InBPSb [No. 160], (0001) biaxial strain, ε = -1.5% by PET-MAD-S 1.6 (machine-learned potential) -> elastic strain energy 5.786 meV per atom, average in-plane stress (σxx + σyy)/2 (tensile > 0) -2.823 GPa
NaCl-type YAs, (001) biaxial strain, ε = -3% by PET-OMat-S (machine-learned potential) -> elastic strain energy 29.39 meV per atom, average in-plane stress (σxx + σyy)/2 (tensile > 0) -6.829 GPa
zinc-blende AlAs [F-43m], -1.5% biaxial strain in the (001) plane by r²SCAN -> elastic strain energy 4.027 meV per atom, average in-plane stress (σxx + σyy)/2 (tensile > 0) -1.897 GPa
Zn₂SSe [No. 115], (001) biaxial strain, ε∥ = -3%, ε⊥ = 0 by PET-OMAD-S+D3(BJ) (machine-learned potential) -> elastic strain energy 19.54 meV per atom, average in-plane stress (σxx + σyy)/2 (tensile > 0) -5.575 GPa
hcp Ag, ε_[11̄00] = +1%, uniaxial by PBEsol (remark: doubtful) -> elastic strain energy 0.478 meV per atom
rocksalt PbSe [No. 225], (001) biaxial strain, ε = -2.4% by LDA -> elastic strain energy 16.65 meV per atom, average in-plane stress (σxx + σyy)/2 (tensile > 0) -4.464 GPa
LiF [No. 225], (111) biaxial strain, ε = +1% by SCAN -> elastic strain energy 0.388 meV per atom, average in-plane stress (σxx + σyy)/2 (tensile > 0) 1.819 GPa
delafossite CuAlO₂ [No. 166], (0001) biaxial strain, ε = -3% by PBEsol -> elastic strain energy 21.70 meV per atom, average in-plane stress (σxx + σyy)/2 (tensile > 0) -12.02 GPa
delta-Al₃Ni₂, ε = +3% along [0001], all other strain components zero by SevenNet-0 (machine-learned potential) -> elastic strain energy 8.534 meV per atom, longitudinal stress in uniaxial tension (+) or compression (−) 6.239 GPa
antifluorite Rb2Se [Fm-3m], -2.25% biaxial strain in the (001) plane, other dimensions held by r²SCAN -> elastic strain energy 5.306 meV per atom, average in-plane stress (σxx + σyy)/2 (tensile > 0) -0.883 GPa
fcc Al, (111) biaxial strain, ε = +0.8% by SevenNet-l3i5 (machine-learned potential) -> elastic strain energy 0.458 meV per atom, average in-plane stress (σxx + σyy)/2 (tensile > 0) 0.540 GPa
rocksalt ScSe, ε_[110] = +0.75%, uniaxial by SevenNet-l3i5 (machine-learned potential) -> elastic strain energy 0.192 meV per atom, longitudinal stress in uniaxial tension (+) or compression (−) 0.406 GPa
K₃AuO [No. 221], (001) biaxial strain, ε = -1.5% by r²SCAN -> elastic strain energy 2.619 meV per atom, average in-plane stress (σxx + σyy)/2 (tensile > 0) -0.892 GPa
antiperovskite MgCNi₃, (001) biaxial strain, ε∥ = -3.6%, ε⊥ = 0 by PET-OMat-S (machine-learned potential) -> elastic strain energy 43.13 meV per atom, average in-plane stress (σxx + σyy)/2 (tensile > 0) -19.20 GPa
MgZnO₂ [No. 156], (0001) biaxial strain, ε = +0.75% by LDA -> elastic strain energy 0.907 meV per atom, average in-plane stress (σxx + σyy)/2 (tensile > 0) 1.580 GPa
c-BAs, ε_[110] = -2.25%, uniaxial by r²SCAN -> elastic strain energy 7.375 meV per atom, longitudinal stress in uniaxial tension (+) or compression (−) -7.728 GPa
alpha-GeTe [No. 160], (0001) biaxial strain, ε∥ = +2.4%, ε⊥ = 0 by PBEsol -> elastic strain energy 11.19 meV per atom, average in-plane stress (σxx + σyy)/2 (tensile > 0) 2.675 GPa
fcc Cu, (001) biaxial strain, ε = -2.25% by PBEsol (remark: doubtful) -> elastic strain energy 7.562 meV per atom
GaAlN2 [R-3m], +1.6% uniaxial strain along [0001], other dimensions held by PET-MAD-S 1.6 (machine-learned potential) -> elastic strain energy 4.252 meV per atom, longitudinal stress in uniaxial tension (+) or compression (−) 9.655 GPa
wurtzite GaN [No. 186], (0001) biaxial strain, ε = -2% by PBE -> elastic strain energy 13.43 meV per atom, average in-plane stress (σxx + σyy)/2 (tensile > 0) -8.694 GPa
zinc-blende ZnSe [F-43m], +2% biaxial strain in the (111) plane, other dimensions held by PBEsol -> elastic strain energy 7.461 meV per atom, average in-plane stress (σxx + σyy)/2 (tensile > 0) 2.891 GPa
w-BN, (101̄0) biaxial strain, ε∥ = +2%, ε⊥ = 0 by PBEsol -> elastic strain energy 14.47 meV per atom, average in-plane stress (σxx + σyy)/2 (tensile > 0) 19.39 GPa
tetragonal BaO₂, (001) biaxial strain, ε = -2.4% by vdW-DF2 -> elastic strain energy 11.81 meV per atom, average in-plane stress (σxx + σyy)/2 (tensile > 0) -4.638 GPa
Sn₂GeSi [No. 115], (001) biaxial strain, ε = +2.4% by SevenNet-l3i5 (machine-learned potential) -> elastic strain energy 7.556 meV per atom, average in-plane stress (σxx + σyy)/2 (tensile > 0) 1.760 GPa
zincblende BeTe, ε_[111] = +1%, uniaxial by GFN1-xTB (tight binding) -> elastic strain energy 1.168 meV per atom, longitudinal stress in uniaxial tension (+) or compression (−) 1.730 GPa
Ge₃Si [No. 115], ε_[001] = +4.5%, uniaxial by SevenNet-l3i5 (machine-learned potential) -> elastic strain energy 10.76 meV per atom, longitudinal stress in uniaxial tension (+) or compression (−) 3.436 GPa
Li₂CuSb [No. 216], ε_[111] = -2%, uniaxial by PET-OMat-S (machine-learned potential) -> elastic strain energy 2.480 meV per atom, longitudinal stress in uniaxial tension (+) or compression (−) -2.579 GPa
zincblende BP [No. 216], (110) biaxial strain, ε∥ = +1.5%, ε⊥ = 0 by PET-OMAD-S (machine-learned potential) -> elastic strain energy 6.578 meV per atom, average in-plane stress (σxx + σyy)/2 (tensile > 0) 5.903 GPa
Ba₂CuO₂Cl [No. 166], ε_[0001] = +1.5%, uniaxial by PBEsol -> elastic strain energy 0.704 meV per atom, longitudinal stress in uniaxial tension (+) or compression (−) 0.708 GPa
tetragonal PbTiO₃, (001) biaxial strain, ε∥ = -3%, ε⊥ = 0 by PBE (remark: doubtful: it relaxed to a cell whose proportions differ from the given one's by over 8%) -> elastic strain energy 24.11 meV per atom, average in-plane stress (σxx + σyy)/2 (tensile > 0) -9.293 GPa
B₂NP [No. 115], ε_[001] = +1.5%, uniaxial by r²SCAN -> elastic strain energy 2.798 meV per atom, longitudinal stress in uniaxial tension (+) or compression (−) 7.168 GPa
wurtzite SiGe, (0001) biaxial strain, ε = +3.6% by LDA -> elastic strain energy 33.26 meV per atom, average in-plane stress (σxx + σyy)/2 (tensile > 0) 6.651 GPa